DFT results

BaB2S6 (Cmce), at 300 K / r²SCAN / lattice thermal conductivity: 2.0 W/m·K / k_L (no isotope scattering): 2.0 W/m·K / phonon thermal conductivity for a grain size of 100 nm: 1.6 W/m·K / lattice thermal diffusivity: 1.3 mm²/s / isochoric volumetric heat capacity: 1.52 MJ/(m³ K) / mode-heat-capacity-weighted average anharmonic linewidth as a percentage of frequency: 3.6